Calculated properties

PET-OMat-S (machine-learned potential) gives Pt₂Rh in P3̄m1 a volume of 15.1 Å³ per atom.